DFT results

Formula & System & Theory & Remark & Result \\
\hline
clean Si(111)-2×2 with adatoms & band of the Si-P stretch of PH2 bonded to Si (mixed with the motion of the slab's own bonds; one mode per cell) at the reacting site after the step PH3(g) → PH2* + H* (at an adatom and the nearest rest atom (bare Si and bare Si)), 1.5 nm² surface cell & rev-vdW-DF2 & not checked against measurements; the product may have lower forms & infrared intensity per cell for polarization perpendicular to the surface 1.1 km/mol \\
α-cristobalite SiO$_2$(101) surface with 4.9 single silanol groups per nm² & band of the bend of CH bonded to two C and Hf (the highest in wavenumber of 5 such; 2 modes per cell) at the reacting site after the step O-H* + Hf(MeCp)2Me(OMe) → O-Hf(MeCp)2(OMe)* + CH4, 1.6 nm² surface cell & DFT-PBEsol & not checked against measurements; the product may have lower forms; rough, from few k-points & IR intensity per cell summed over both in-plane directions 3.8 km/mol \\
β-Si$_3$N$_4$(0001) with 6.0 NH$_2$/nm² and 6.0 NH/nm² & band of the umbrella of CH3 bonded to N (6 modes per cell) at the reacting site after the step N-H* + Hf(NMe2)4 → N-Hf(NMe2)3* + HNMe2, 1.5 nm² surface cell & rev-vdW-DF2 & not checked against measurements; the product may have lower forms & infrared intensity per cell for polarization perpendicular to the surface 0.8 km/mol \\